Calculations on Y3NiZn3Ge2 (P-62m) with r2SCAN yield a resistivity times mean free path along worst axis of 27.7 ×10⁻¹⁶ Ω m².
With r2SCAN, we obtain for CoPd2Cu (R-3m) a states at the Fermi level per eV per atom of its element (Co 3d) of 1.55, a states at the Fermi level per eV per atom of its element (Pd 4d) of 0.62 and a states at the Fermi level per eV per atom of its element (Cu 3d) of 0.12.